Simulation summary

Within PBEsol on r²SCAN geometries, the model's 3 Mo atoms bonded to seven Mo and two O in the electrode in a stack of a-Al$_{2}$O$_{3}$ with Mo(110) top and bottom electrodes (remark: atoms' shifts narrowly missed their lab check; one small model of the interface; the stack has a lower, rebuilt form) is found to have a mean initial-state Mo 3d binding-energy shift (relative to the mean line inside the electrode) of 0.28 eV, a lowest initial-state Mo 3d binding-energy shift (relative to the mean line inside the electrode) of 0.22 eV and a highest initial-state Mo 3d binding-energy shift (relative to the mean line inside the electrode) of 0.32 eV.
Within ωB97M-V/SMD//B3LYP-D4 with no outer waters, aqueous-phase [TiO(C$_{3}$H$_{2}$O$_{4}$)(H$_{2}$O)$_{3}$] (distorted octahedral, singlet, ligand bound by 2 carboxyl O; ligand, in any protonation state: malonate) is found to have a HOMO energy of -10.166 eV, a LUMO energy (may be a diffuse state) of 0.431 eV, a continuum solvation energy of -258.3 kJ/mol and a dipole moment of 18.73 D.
Hf$_{0.5}$Zr$_{0.5}$O$_{2}$:C (Pca2₁, C on 6.25% of cation sites) (relaxed lattice parameters and positions (zero stress), one Hf$_{15}$Zr$_{15}$C$_{2}$O$_{64}$ SQS, no configurational averaging) was studied in r²SCAN+rVV10, where its mean Born effective charge of C equals 2.55 e, its mean Born effective charge of Hf equals 5.22 e, its mean Born effective charge of Zr equals 5.27 e and its mean Born effective charge of O equals -2.54 e.
Within r²SCAN+rVV10, vacancy-compensated Ca-doped HfO$_{2}$ (monoclinic, P21/c) with 3.12% Ca on cation sites and 1.56% vacancies on O sites (on a (001) polar-phase template at -2% epitaxial strain, in its own energetically favored orientation, one Hf$_{31}$CaO$_{63}$ quasirandom configuration) (remark: not checked against measurements) is found to have an energy relative to the polar Pca21 film of -26.9 meV per formula unit.
Within LAK, H on O's site in a stack of amorphous Al2O3 between TiN(001) electrodes (1.9 Å from the electrode's outer plane at interface 1, at a site bonded to 3 Al + 1 Ti, 8.6×10¹³ per cm²) (remark: one site in one model; includes another atom's leaving its site; includes a wider rearrangement of the stack; another form of the defect shifts it differently; only its sign was checked against measurements) is found to have a shift of the electron barrier (positive if the effective work function rises) of 0.18 eV.
cleavage of chlorine from surface-bound SiBr$_{2}$Cl$_{2}$, with SiBr$_{2}$Cl and Cl both staying adsorbed, on tetragonal MoSi$_{2}$(112) terminated by silicon was studied in harmonic transition-state theory on r²SCAN+rVV10//rev-vdW-DF2 (remark: the same calculation in rev-vdW-DF2 missed its lab check on barriers), where its log10 of the forward rate constant in s⁻¹ (200 °C) equals 3.8, its log10 of the forward rate constant in s⁻¹ (300 °C) equals 5.5, its log10 of the forward rate constant in s⁻¹ (400 °C) equals 6.7, its log10 of the backward rate constant in s⁻¹ (300 °C, per site at unit coverages) equals -8.7 and its log10 of the reaction probability per collision from the gas (300 °C) equals -7.3.
Within r²SCAN, a Zn atom (bonded to 4 O; 3.57 Å from the defect) at an O vacancy holding one H (charge +1; as H on metal; the missing O was bonded to 1 In, 1 Ga and 2 Zn; nearest metals Ga at 1.9 Å, Zn at 2.0 Å, Zn at 2.4 Å, In at 2.8 Å and Zn at 3.6 Å) in In-Ga-Zn oxide (amorphous, 1:3:6 metal atomic ratio) (remark: not checked against measurements; a learned potential made the glass; without the cell's charged background, about 0.2 eV higher per unit of positive charge; with the core hole its sign may differ) is found to have an initial-state Zn 1s binding-energy shift (relative to its element's mean in the defect-free film) of 0.15 eV and an initial-state Zn 1s binding-energy shift (relative to the same atom without the defect) of 0.05 eV.
Cl on O's site in amorphous InGaZnO4 (cooled at 3 K/ps) (at an O site originally bonded to Ga at 1.89 Å, Ga at 1.89 Å, Ga at 1.92 Å) was studied in HSE (remark: a learned potential made the glass; not checked against measurements; one site in one model; includes a lasting rearrangement of the glass), where its reaction energy of filling the O vacancy (negative if favourable) (from ½Cl2, charge 0 when empty and +1 when filled, Fermi level at the conduction band minimum) equals -2.05 eV and its reaction energy of filling the O vacancy (negative if favourable) (from ½Cl2, charge +2 when empty and +1 when filled, Fermi level at the conduction band minimum) equals -0.46 eV.